Calculations on the first-order saddle point on the gas-phase ligand-exchange pathway from HfI4 + TiCl4 to HfClI3 + TiCl3I (step 2 of the 2-step singlet mechanism) with ωB97X-D3(BJ) yield a Hf–I distance (bond broken in the reaction) of 3.19 angstrom, a Mayer bond index of the Hf-I bond that the reaction cleaves of 0.28, a Ti–Cl distance (bond broken in the reaction) of 4.15 angstrom, a Mayer bond index of the Ti-Cl bond that the reaction cleaves of 0.00, a distance between the Hf and Cl atoms that become bonded in the reaction of 2.33 angstrom and a MBO(Hf–Cl) for the bond formed during the reaction of 1.13. With ωB97X-D3(BJ), we obtain for the prereaction complex for the ligand exchange HfI4(g) + SiH(CH3)3(g) → HfHI3(g) + SiI(CH3)3(g) (multiplicity = 1) a Hf–I distance (bond broken in the reaction) of 2.67 angstrom, a Mayer bond index of the Hf-I bond that the reaction cleaves of 1.18, a Si–H distance (bond broken in the reaction) of 1.50 angstrom, a Mayer bond index of the Si-H bond that the reaction cleaves of 0.64, a distance between the Hf and H atoms that become bonded in the reaction of 2.06 angstrom and a MBO(Hf–H) for the bond formed during the reaction of 0.21.